At the SOGGA level, Ta₂ZrSi₂ [P4/mbm] shows a N(E) within ~0.2 eV of EF of 0.246 states/eV per atom. At the HSE06 level, GeSiC [Cm] shows a calculated Eg of 0.00 eV. At the HSE06 level, Cu substituting for Rh in Mg3TiRh4 [P4/mmm] (1 in 16) shows a N(E) within ~0.4 eV of EF of 0.259 states/eV per atom. At the sX-LDA level, the (11-20) surface of MgHgI2 [R-3m] (8.2 Å film) (remark: doubtful: the cells may differ in a second way, such as a distortion that only some of them made, so their differences needn't come from the stated change) shows a calculated Eg of 2.29 eV.